Computed values

When a Bi substitutional on Sn in VSnPt₂Se₈ (space group P2/m) (1-in-4 replacement) is calculated with hybrid DFT (HSE06) (remark: doubtful: the cells may differ in a second way, such as a distortion that only some of them made, so their differences needn't come from the stated change), the total spin magnetic moment of the cell is 5.609 μ_B and the largest local spin magnetic moment μ_spin is 1.708 μ_B. We ran hybrid DFT (HSE06) on SrAuAs (110) (space group I4₁md) (12.4 Å thick layer) (remark: doubtful: this k-mesh is coarse for a metal) and found that its E_vac − E_VBM is 3.92 eV. When ScAuIn₅ (space group P4/mmm) is calculated with r2SCAN+rVV10, the density of states within about 0.4 eV of the Fermi energy is 0.413 states/eV per atom. When Co₈Ni₃ (space group C2/m) is calculated with DFT-PBEsol, the ΔHf is 0.00 eV atom⁻¹.